Calculations on SrPdCuAsSb [P4/nmm] with PBEsol yield a lowest optical-branch frequency at the BZ center (negative for an imaginary mode) of 36.04 1/cm.